Relaxed structures from a DFT study of AlI3 adsorbed on Al-terminated Al3Ti(110) precovered with 8.6 CH3 per nm²

They can include metastable forms and reference structures, such as a clean host or a free molecule. Learned potentials proposed many of the starting structures, and made any amorphous part.

A slab (Al67C12H36I3Ti18), relaxed in rev-vdW-DF2 with the first 48 atoms held:
136
Lattice="10.842 0 0 -2.7105 12.9145 0 0 0 27.5" pbc="T T F"
Al 1.355 2.152 6
Al 4.066 2.152 6
Al 6.776 2.152 6
Al 9.487 2.152 6
Al -1.355 6.457 6
Al 1.355 6.457 6
Al 4.066 6.457 6
Al 6.776 6.457 6
Al -1.355 10.762 6
Al 1.355 10.762 6
Al 4.066 10.762 6
Al 6.776 10.762 6
Al 0 0 7.355
Ti 2.711 0 7.355
Al 5.421 0 7.355
Ti 8.132 0 7.355
Ti 0 4.305 7.355
Al 2.71 4.305 7.355
Ti 5.421 4.305 7.355
Al 8.132 4.305 7.355
Al 0 8.61 7.355
Ti 2.711 8.61 7.355
Al 5.421 8.61 7.355
Ti 8.131 8.61 7.355
Al 1.355 2.152 8.71
Al 4.066 2.152 8.71
Al 6.776 2.152 8.71
Al 9.487 2.152 8.71
Al -1.355 6.457 8.71
Al 1.355 6.457 8.71
Al 4.066 6.457 8.71
Al 6.776 6.457 8.71
Al -1.355 10.762 8.71
Al 1.355 10.762 8.71
Al 4.066 10.762 8.71
Al 6.776 10.762 8.71
Ti 0 0 10.066
Al 2.711 0 10.066
Ti 5.421 0 10.066
Al 8.132 0 10.066
Al 0 4.305 10.066
Ti 2.71 4.305 10.066
Al 5.421 4.305 10.066
Ti 8.132 4.305 10.066
Ti 0 8.61 10.066
Al 2.711 8.61 10.066
Ti 5.421 8.61 10.066
Al 8.131 8.61 10.066
Al 1.337 2.129 11.4
Al 4.054 2.115 11.438
Al 9.449 2.128 11.364
Al 1.374 6.427 11.449
Al -1.356 6.472 11.412
Al 4.051 6.487 11.361
Al 6.759 6.483 11.419
Al -1.337 10.783 11.351
Al 6.783 10.787 11.446
Al 6.769 2.165 11.462
Al 1.346 10.736 11.483
Al 4.056 10.782 11.455
Ti -0.084 4.269 12.685
Ti 5.34 4.355 12.692
Ti 8.165 8.612 12.695
Ti 8.145 0.052 12.829
Al 10.816 0.055 12.77
Ti 2.77 8.537 12.81
Al 5.48 8.652 12.824
Ti -0.06 12.867 12.825
Al 2.648 4.246 12.876
Al 8.061 4.393 12.891
Al 0.055 8.5 12.912
Al 5.391 0.011 12.971
Al 9.439 2.261 13.992
Al 4.038 6.313 13.993
Al -1.348 10.614 13.95
Al 3.976 2.085 14.221
Al 1.256 2.357 14.199
Al 6.642 2.397 14.19
Al 1.245 6.193 14.235
Al 9.43 6.473 14.195
Al 1.413 10.558 14.243
Al 4.101 10.903 14.221
Al 6.706 6.35 14.275
Al 6.816 10.522 14.257
H 2.352 0.053 14.991
H 3.012 8.674 14.973
H 5.638 12.896 15.041
C -1.065 12.131 15.249
C 3.741 7.862 15.25
C 8.989 0.85 15.364
H 4.677 8.355 15.532
H -2.021 12.586 15.52
H 9.905 0.396 15.759
C 6.914 3.068 16.064
C -1.302 7.04 16.128
H 8.44 1.29 16.207
C 4.172 1.659 16.188
H 7.879 3.587 16.172
C 1.579 5.802 16.178
H 3.296 7.418 16.152
C 1.032 10.102 16.177
C 7.09 10.385 16.248
C 3.948 11.222 16.215
H -0.636 11.697 16.162
C 1.101 2.446 16.292
H 6.116 3.799 16.258
C 6.439 6.467 16.271
H -0.356 7.558 16.323
H 0.026 9.677 16.313
H 5.094 1.084 16.352
H 0.12 2.919 16.413
H 2.525 5.265 16.357
H 8.72 7.735 16.352
H 3.111 11.907 16.412
H 3.342 1.034 16.547
H 1.964 3.074 16.538
H 0.753 5.161 16.52
H 1.752 9.34 16.509
H 8.043 9.877 16.466
H 1.168 1.386 16.565
H 5.463 6.054 16.571
H 6.501 7.503 16.634
H 4.861 11.7 16.593
H 6.284 9.776 16.685
H 6.851 2.295 16.843
H 4.225 2.556 16.824
H 7.216 5.883 16.783
H 9.471 6.18 16.812
H 1.57 6.693 16.822
H 3.782 10.305 16.797
H 7.1 11.348 16.778
H 1.132 10.964 16.853
Al 0.928 2.458 18.585
I 9.559 3.627 18.974
I -1.807 12.902 19.146
I 2.931 3.735 19.433

A slab (Al67C12H36I3Ti18), relaxed in rev-vdW-DF2 with the first 48 atoms held:
136
Lattice="10.842 0 0 -2.7105 12.9145 0 0 0 27.5" pbc="T T F"
Al 1.355 2.152 6
Al 4.066 2.152 6
Al 6.776 2.152 6
Al 9.487 2.152 6
Al -1.355 6.457 6
Al 1.355 6.457 6
Al 4.066 6.457 6
Al 6.776 6.457 6
Al -1.355 10.762 6
Al 1.355 10.762 6
Al 4.066 10.762 6
Al 6.776 10.762 6
Al 0 0 7.355
Ti 2.711 0 7.355
Al 5.421 0 7.355
Ti 8.132 0 7.355
Ti 0 4.305 7.355
Al 2.71 4.305 7.355
Ti 5.421 4.305 7.355
Al 8.132 4.305 7.355
Al 0 8.61 7.355
Ti 2.711 8.61 7.355
Al 5.421 8.61 7.355
Ti 8.131 8.61 7.355
Al 1.355 2.152 8.71
Al 4.066 2.152 8.71
Al 6.776 2.152 8.71
Al 9.487 2.152 8.71
Al -1.355 6.457 8.71
Al 1.355 6.457 8.71
Al 4.066 6.457 8.71
Al 6.776 6.457 8.71
Al -1.355 10.762 8.71
Al 1.355 10.762 8.71
Al 4.066 10.762 8.71
Al 6.776 10.762 8.71
Ti 0 0 10.066
Al 2.711 0 10.066
Ti 5.421 0 10.066
Al 8.132 0 10.066
Al 0 4.305 10.066
Ti 2.71 4.305 10.066
Al 5.421 4.305 10.066
Ti 8.132 4.305 10.066
Ti 0 8.61 10.066
Al 2.711 8.61 10.066
Ti 5.421 8.61 10.066
Al 8.131 8.61 10.066
Al 1.347 2.141 11.404
Al 6.734 2.179 11.364
Al 9.444 2.176 11.418
Al -1.345 6.479 11.41
Al 4.068 6.472 11.372
Al 6.758 6.463 11.44
Al -1.345 10.777 11.356
Al 4.05 10.767 11.418
Al 6.784 10.786 11.431
Al 4.064 2.114 11.456
Al 1.394 6.426 11.452
Al 1.335 10.714 11.458
Ti 8.081 0.031 12.696
Ti -0.042 4.288 12.695
Ti 8.163 8.627 12.7
Al 10.75 0.085 12.84
Ti 5.419 4.268 12.83
Ti 2.774 8.549 12.803
Al 5.482 8.702 12.83
Ti -0.094 12.843 12.804
Al 2.704 4.241 12.897
Al 8.14 4.396 12.877
Al 0.06 8.515 12.906
Al 2.631 12.839 12.88
Al 6.741 2.045 13.976
Al 4.078 6.378 13.976
Al -1.357 10.612 13.968
Al 3.968 1.94 14.203
Al 9.434 2.035 14.236
Al 1.272 2.357 14.201
Al 1.293 6.202 14.234
Al 9.472 6.444 14.201
Al 6.77 6.55 14.225
Al 1.397 10.585 14.237
Al 4.097 10.899 14.16
Al 6.806 10.619 14.261
H 2.264 0.068 14.989
H 3.001 8.681 15.014
H 5.7 4.319 15.093
C 6.463 3.525 15.32
C 3.77 7.902 15.269
C -1.171 12.164 15.252
H 4.695 8.427 15.53
H -2.129 12.639 15.497
H 7.397 4.036 15.581
C 4.316 1.456 16.129
C -1.262 7.139 16.095
C 4.016 11.372 16.121
C 9.122 1.809 16.217
H 6.068 3.044 16.227
C 1.597 5.913 16.192
C 6.493 6.588 16.231
H 3.369 7.431 16.178
H -0.313 7.667 16.248
C 1.074 10.225 16.197
H -0.757 11.729 16.174
H 5.308 0.997 16.252
C 1.393 2.605 16.296
H 8.763 7.849 16.276
C 7.068 10.549 16.257
H 3.088 11.912 16.341
H 8.152 1.328 16.419
H 2.303 3.207 16.378
H 2.545 5.398 16.412
H 0.103 9.739 16.377
H 4.86 12.033 16.362
H 3.581 0.711 16.47
H 0.445 3.123 16.466
H 5.524 6.162 16.534
H 8.034 10.086 16.511
H 1.453 1.555 16.608
H 0.774 5.287 16.564
H 6.545 7.622 16.604
H 1.852 9.541 16.569
H 9.895 1.157 16.658
H 7.277 6.012 16.741
H 6.277 9.936 16.715
H 7.034 11.541 16.731
H 4.267 2.31 16.821
H 9.135 2.763 16.767
H -1.325 6.328 16.838
H 1.575 6.839 16.785
H 4.064 10.493 16.779
H 1.116 11.134 16.816
Al 1.482 2.773 18.58
I 3.638 4.001 19.115
I 1.432 0.334 19.273
I -0.556 4.11 19.266

A slab (Al67C12H36I3Ti18), relaxed in rev-vdW-DF2 with the first 48 atoms held:
136
Lattice="10.842 0 0 -2.7105 12.9145 0 0 0 27.5" pbc="T T F"
Al 1.355 2.152 6
Al 4.066 2.152 6
Al 6.776 2.152 6
Al 9.487 2.152 6
Al -1.355 6.457 6
Al 1.355 6.457 6
Al 4.066 6.457 6
Al 6.776 6.457 6
Al -1.355 10.762 6
Al 1.355 10.762 6
Al 4.066 10.762 6
Al 6.776 10.762 6
Al 0 0 7.355
Ti 2.711 0 7.355
Al 5.421 0 7.355
Ti 8.132 0 7.355
Ti 0 4.305 7.355
Al 2.71 4.305 7.355
Ti 5.421 4.305 7.355
Al 8.132 4.305 7.355
Al 0 8.61 7.355
Ti 2.711 8.61 7.355
Al 5.421 8.61 7.355
Ti 8.131 8.61 7.355
Al 1.355 2.152 8.71
Al 4.066 2.152 8.71
Al 6.776 2.152 8.71
Al 9.487 2.152 8.71
Al -1.355 6.457 8.71
Al 1.355 6.457 8.71
Al 4.066 6.457 8.71
Al 6.776 6.457 8.71
Al -1.355 10.762 8.71
Al 1.355 10.762 8.71
Al 4.066 10.762 8.71
Al 6.776 10.762 8.71
Ti 0 0 10.066
Al 2.711 0 10.066
Ti 5.421 0 10.066
Al 8.132 0 10.066
Al 0 4.305 10.066
Ti 2.71 4.305 10.066
Al 5.421 4.305 10.066
Ti 8.132 4.305 10.066
Ti 0 8.61 10.066
Al 2.711 8.61 10.066
Ti 5.421 8.61 10.066
Al 8.131 8.61 10.066
Al 1.338 2.128 11.4
Al 4.055 2.116 11.438
Al 9.45 2.128 11.364
Al 1.375 6.427 11.449
Al -1.355 6.471 11.412
Al 4.052 6.487 11.361
Al 6.76 6.483 11.419
Al -1.336 10.783 11.351
Al 6.784 10.786 11.445
Al 6.77 2.165 11.463
Al 1.347 10.736 11.484
Al 4.057 10.782 11.455
Ti -0.082 4.269 12.685
Ti 5.343 4.354 12.693
Ti 8.167 8.612 12.696
Ti 8.147 0.052 12.829
Al 10.818 0.052 12.77
Ti 2.772 8.538 12.809
Al 5.482 8.653 12.824
Ti -0.058 12.868 12.824
Al 2.65 4.247 12.875
Al 8.064 4.393 12.891
Al 0.056 8.499 12.914
Al 5.394 0.011 12.97
Al -1.345 10.616 13.95
Al 9.442 2.261 13.992
Al 4.041 6.315 13.992
Al 3.98 2.085 14.22
Al 1.259 2.358 14.199
Al 6.645 2.398 14.191
Al 1.248 6.192 14.236
Al 9.433 6.473 14.196
Al 1.415 10.556 14.245
Al 4.105 10.905 14.222
Al 6.71 6.352 14.273
Al 6.819 10.525 14.256
H 2.357 0.056 14.988
H 3.015 8.675 14.973
H 5.648 12.896 15.045
C 3.745 7.863 15.249
C -1.055 12.131 15.25
C 8.998 0.851 15.367
H 4.681 8.356 15.531
H -2.012 12.585 15.522
H 9.916 0.399 15.76
C 6.919 3.065 16.066
C -1.299 7.033 16.131
H 8.451 1.292 16.21
C 4.178 1.657 16.186
H 7.885 3.585 16.174
C 1.586 5.801 16.179
H 3.3 7.419 16.151
C 1.036 10.098 16.178
C 7.096 10.384 16.247
C 3.952 11.221 16.216
H -0.621 11.699 16.16
H 5.1 1.08 16.347
C 1.108 2.447 16.292
H 6.122 3.796 16.263
C 6.44 6.466 16.27
H -0.353 7.551 16.329
H 0.03 9.672 16.314
H 0.127 2.918 16.415
H 2.534 5.267 16.357
H 8.722 7.725 16.36
H 3.114 11.905 16.414
H 3.349 1.031 16.545
H 1.971 3.076 16.535
H 0.762 5.159 16.523
H 1.756 9.334 16.507
H 8.049 9.875 16.464
H 1.179 1.387 16.563
H 5.464 6.052 16.568
H 6.501 7.501 16.635
H 4.865 11.699 16.595
H 6.29 9.774 16.686
H 6.858 2.291 16.843
H 4.233 2.552 16.823
H 7.216 5.881 16.782
H 9.475 6.169 16.811
H 1.576 6.694 16.822
H 3.787 10.303 16.797
H 7.107 11.347 16.778
H 1.137 10.958 16.857
Al 0.938 2.455 18.584
I 9.57 3.625 18.977
I -1.8 12.897 19.142
I 2.943 3.729 19.432

A slab (Al67C12H36I3Ti18), relaxed in rev-vdW-DF2 with the first 48 atoms held:
136
Lattice="10.842 0 0 -2.7105 12.9145 0 0 0 27.5" pbc="T T F"
Al 1.355 2.152 6
Al 4.066 2.152 6
Al 6.776 2.152 6
Al 9.487 2.152 6
Al -1.355 6.457 6
Al 1.355 6.457 6
Al 4.066 6.457 6
Al 6.776 6.457 6
Al -1.355 10.762 6
Al 1.355 10.762 6
Al 4.066 10.762 6
Al 6.776 10.762 6
Al 0 0 7.355
Ti 2.711 0 7.355
Al 5.421 0 7.355
Ti 8.132 0 7.355
Ti 0 4.305 7.355
Al 2.71 4.305 7.355
Ti 5.421 4.305 7.355
Al 8.132 4.305 7.355
Al 0 8.61 7.355
Ti 2.711 8.61 7.355
Al 5.421 8.61 7.355
Ti 8.131 8.61 7.355
Al 1.355 2.152 8.71
Al 4.066 2.152 8.71
Al 6.776 2.152 8.71
Al 9.487 2.152 8.71
Al -1.355 6.457 8.71
Al 1.355 6.457 8.71
Al 4.066 6.457 8.71
Al 6.776 6.457 8.71
Al -1.355 10.762 8.71
Al 1.355 10.762 8.71
Al 4.066 10.762 8.71
Al 6.776 10.762 8.71
Ti 0 0 10.066
Al 2.711 0 10.066
Ti 5.421 0 10.066
Al 8.132 0 10.066
Al 0 4.305 10.066
Ti 2.71 4.305 10.066
Al 5.421 4.305 10.066
Ti 8.132 4.305 10.066
Ti 0 8.61 10.066
Al 2.711 8.61 10.066
Ti 5.421 8.61 10.066
Al 8.131 8.61 10.066
Al 1.347 2.141 11.404
Al 6.735 2.178 11.364
Al 9.444 2.176 11.418
Al -1.345 6.479 11.41
Al 4.068 6.472 11.371
Al 6.758 6.463 11.441
Al -1.344 10.777 11.356
Al 4.05 10.767 11.418
Al 6.784 10.786 11.431
Al 4.064 2.113 11.456
Al 1.394 6.425 11.452
Al 1.336 10.713 11.458
Ti 8.082 0.031 12.696
Ti -0.042 4.288 12.695
Ti 8.164 8.627 12.7
Al 10.751 0.086 12.841
Ti 5.42 4.268 12.831
Ti 2.774 8.548 12.803
Al 5.482 8.702 12.83
Ti -0.094 12.843 12.804
Al 2.704 4.242 12.897
Al 8.141 4.397 12.878
Al 0.061 8.515 12.906
Al 2.632 12.838 12.88
Al 6.741 2.045 13.976
Al 4.079 6.377 13.975
Al -1.357 10.611 13.968
Al 3.969 1.94 14.202
Al 9.435 2.036 14.237
Al 1.272 2.358 14.201
Al 1.294 6.202 14.234
Al 9.473 6.445 14.203
Al 6.771 6.551 14.225
Al 1.398 10.586 14.237
Al 4.098 10.9 14.161
Al 6.806 10.62 14.261
H 2.265 0.067 14.987
H 3.002 8.681 15.015
H 5.699 4.321 15.09
C 6.46 3.525 15.32
C 3.771 7.902 15.268
C -1.17 12.164 15.251
H 4.696 8.427 15.529
H -2.127 12.639 15.496
H 7.395 4.035 15.584
C 4.32 1.45 16.126
C -1.26 7.136 16.098
C 4.017 11.369 16.123
H 5.314 0.994 16.246
C 9.125 1.812 16.218
H 6.061 3.047 16.226
C 1.6 5.912 16.192
C 6.495 6.589 16.231
H 3.371 7.431 16.177
C 1.073 10.222 16.196
H -0.756 11.729 16.173
C 1.4 2.603 16.296
H -0.311 7.663 16.252
H 8.765 7.846 16.281
C 7.07 10.55 16.257
H 3.088 11.907 16.346
H 8.155 1.331 16.423
H 2.304 3.213 16.376
H 2.55 5.399 16.411
H 0.101 9.737 16.374
H 4.86 12.031 16.366
H 3.589 0.698 16.463
H 0.448 3.112 16.471
H 5.526 6.163 16.535
H 8.036 10.087 16.511
H 1.471 1.554 16.607
H 0.778 5.284 16.564
H 6.546 7.623 16.603
H 1.85 9.537 16.566
H 9.898 1.159 16.659
H 7.279 6.013 16.741
H 6.279 9.938 16.716
H 7.036 11.543 16.73
H 4.267 2.299 16.822
H 9.14 2.766 16.769
H -1.322 6.323 16.839
H 1.576 6.838 16.786
H 4.067 10.488 16.779
H 1.116 11.13 16.817
Al 1.491 2.772 18.578
I 3.648 4.002 19.108
I 1.443 0.333 19.272
I -0.546 4.108 19.268

A slab (Al67C12H36I3Ti18), relaxed in rev-vdW-DF2 with the first 48 atoms held:
136
Lattice="10.842 0 0 -2.7105 12.9145 0 0 0 27.5" pbc="T T F"
Al 1.355 2.152 6
Al 4.066 2.152 6
Al 6.776 2.152 6
Al 9.487 2.152 6
Al -1.355 6.457 6
Al 1.355 6.457 6
Al 4.066 6.457 6
Al 6.776 6.457 6
Al -1.355 10.762 6
Al 1.355 10.762 6
Al 4.066 10.762 6
Al 6.776 10.762 6
Al 0 0 7.355
Ti 2.711 0 7.355
Al 5.421 0 7.355
Ti 8.132 0 7.355
Ti 0 4.305 7.355
Al 2.71 4.305 7.355
Ti 5.421 4.305 7.355
Al 8.132 4.305 7.355
Al 0 8.61 7.355
Ti 2.711 8.61 7.355
Al 5.421 8.61 7.355
Ti 8.131 8.61 7.355
Al 1.355 2.152 8.71
Al 4.066 2.152 8.71
Al 6.776 2.152 8.71
Al 9.487 2.152 8.71
Al -1.355 6.457 8.71
Al 1.355 6.457 8.71
Al 4.066 6.457 8.71
Al 6.776 6.457 8.71
Al -1.355 10.762 8.71
Al 1.355 10.762 8.71
Al 4.066 10.762 8.71
Al 6.776 10.762 8.71
Ti 0 0 10.066
Al 2.711 0 10.066
Ti 5.421 0 10.066
Al 8.132 0 10.066
Al 0 4.305 10.066
Ti 2.71 4.305 10.066
Al 5.421 4.305 10.066
Ti 8.132 4.305 10.066
Ti 0 8.61 10.066
Al 2.711 8.61 10.066
Ti 5.421 8.61 10.066
Al 8.131 8.61 10.066
Al 1.349 2.138 11.439
Al 6.737 2.185 11.36
Al 9.443 2.182 11.417
Al 1.396 6.416 11.443
Al -1.346 6.474 11.391
Al 4.067 6.471 11.371
Al 6.755 6.468 11.44
Al -1.343 10.775 11.353
Al 4.047 10.766 11.421
Al 6.785 10.792 11.425
Al 4.066 2.117 11.466
Al 1.335 10.715 11.451
Ti 8.079 0.032 12.696
Ti -0.052 4.3 12.702
Ti 8.167 8.628 12.697
Al 10.745 0.112 12.831
Ti 5.421 4.286 12.828
Ti 2.775 8.551 12.798
Al 5.483 8.709 12.825
Ti -0.091 12.835 12.804
Al 2.701 4.232 12.892
Al 8.144 4.428 12.902
Al 0.064 8.512 12.909
Al 2.627 12.849 12.888
Al 6.728 2.061 13.962
Al 4.084 6.39 13.977
Al -1.37 10.607 13.964
Al 3.959 1.947 14.233
Al 9.421 2.074 14.227
Al 1.297 6.241 14.186
Al -1.366 6.559 14.242
Al 6.79 6.597 14.222
Al 1.394 10.607 14.205
Al 6.79 10.662 14.226
Al 4.088 10.918 14.176
Al 1.259 2.375 14.257
H 2.268 0.09 14.955
H 3.002 8.711 14.983
H 5.695 4.35 15.073
C -1.163 12.178 15.213
C 6.454 3.551 15.297
C 3.748 7.916 15.262
H 4.674 8.43 15.54
H -2.114 12.656 15.469
H 7.39 4.056 15.563
C 1.666 5.79 16.107
C 0.999 10.156 16.133
C 3.943 11.339 16.145
H -0.738 11.746 16.131
C 4.316 1.496 16.169
C 9.036 1.783 16.188
H 6.06 3.068 16.202
H 2.627 5.264 16.234
C 6.481 6.606 16.223
H 3.315 7.468 16.167
C 7.041 10.615 16.217
H 5.311 1.048 16.311
C 1.325 2.484 16.269
C -1.213 7.008 16.317
H 0.006 9.697 16.27
H 8.066 1.292 16.358
H 0.879 5.101 16.445
H -0.233 7.486 16.407
H 3.012 11.881 16.353
H 4.782 11.99 16.424
H 3.575 0.756 16.504
H 5.486 6.23 16.508
H 8.76 7.652 16.476
H 1.738 9.427 16.493
H 8.014 10.18 16.494
H 9.814 1.13 16.612
H 0.439 3.022 16.63
H 2.208 3.048 16.591
H 6.573 7.627 16.624
H 7.21 5.973 16.748
H 9.554 5.971 16.679
H 6.266 9.985 16.678
H 6.975 11.611 16.681
H 1.348 1.501 16.758
H 4.236 2.365 16.839
H 9.043 2.726 16.756
H 1.667 6.653 16.787
H 3.969 10.444 16.785
H 1.054 11.025 16.806
Al -1.151 7.041 18.669
I 9.253 4.594 19.184
I 1.13 7.864 19.379
I 7.867 8.603 19.421
